Calculated properties

amorphous SiO2 with 4.1 OH/nm², reaction [C4H12NSi]* + Ru(dmbd)(CO)3 → [C4H12NSi]Ru(dmbd)(CO)2* + CO (Ru(dmbd)(CO)3 = tricarbonyl(2,3-dimethylbutadiene)ruthenium) at a full inhibitor layer of bis(dimethylamino)dimethylsilane (bound by SiMe2(NMe2)2 + H* → SiC4H12N* + C2H7N; 2.1 per nm²), less one molecule per cell,, 1.45 nm² periodic slab model | rev-vdW-DF2//r2SCAN+rVV10 (remark: not checked against measurements; a higher saddle may lie on the way; an unconfirmed saddle; one patch of a glass that a learned potential made; the reference layer relaxed to a lower form; the slab has a lower form) | transition-state energy (relative to the separated reactants): 1.29 eV | activation barrier (from the adsorbed state): 1.83 eV